the Σ3 (112)[1-10] symmetric tilt grain boundary in CsCl-type IrAl
functional: r2SCAN meta-GGA
remark: not checked against measurements
grain boundary energy (γgb): 0.603 J/m²
ΔV/A: 0.17 Å

surface reaction SiH(CH3)3_ads → Si(CH3)3_ads + H_ads on single-crystal Mo(110)
functional: RPBE//rev-vdW-DF2
remark: the path may rise further; it probably has a faster way to split; only an estimate, as no saddle converged
transition-state level on the energy profile, with the gas-phase reactant as zero: 0.76 eV

gas-phase dissociation As(vinyl)2⁺ → As(vinyl) + C2H3⁺
functional: ωB97M-V//ωB97X-D3(BJ)
remark: not checked against measurements
dissociation energy (T = 0 K): 4.19 eV

1T-ZrS2 (monolayer, free-standing), defect: Al adatom
functional: dielectric-dependent range-separated hybrid r2SCAN
remark: a shallow level, mostly set by the cell's size; depends on the cell's size; such values missed their lab check
(0/+) CTL above the VBM: 2.18 eV
(0/+) CTL below the CBM: 0.67 eV
ε(+1/0) − E_vac: -5.32 eV

AlN (wurtzite), Li content 4.17% and Si content 8.33% of cation sites, zero stress, one Al42Si4Li2N48 special quasirandom structure (SQS), single-domain
functional: DFT-LDA
remark: not checked against measurements
C11: 382 GPa
C12: 137 GPa
C13: 109 GPa
C33: 361 GPa
C44: 114 GPa

ScAl7N8 in Cm, interstitial Ti, an ordered alloy, in the growth that favours it most, with chemical potentials relative to the elements of -0.99 eV for Ti
functional: r2SCAN with HSE06 band edges
remark: a lower state may be missing; the host itself is unstable; the chemical potentials are unsure; not checked against measurements
defect formation energy at mid-gap: 4.71 eV

a-HfO2 on monolayer WSe2, W atom (bonded to 5 Se at 2.49 to 2.53 Å and 2 W at 3.09 to 3.11 Å; 2.5 Å from the defect's centre; 3.1 Å into the monolayer WSe2 from the interface) at a Se vacancy (charge 0; 1.6 Å into the monolayer WSe2 from the interface) in a stack
functional: HSE06 ΔSCF on HSE06+D3(BJ) geometries
remark: atoms' shifts narrowly missed their lab check; one small model of the interface
W 4f core-level shift relative to the same atom in the defect-free structure: 0.01 eV

reaction cyclo[C(CH2CH3)(SiH2)CHCHCHCH]* → cyclo[C(CH2CH3)(SiH)CHCHCHCH]* + H* on Ni/Si-terminated NiSi(010) (axes b < a < c)
functional: harmonic transition-state theory on RPBE//rev-vdW-DF2
log10 kf(200 °C) in s⁻¹: 11.7
log10 kf(300 °C) in s⁻¹: 12.0
log10 kf(400 °C) in s⁻¹: 12.2
common logarithm of the rate constant of the back reaction in s⁻¹ per site, at 300 °C and unit coverages: 9.2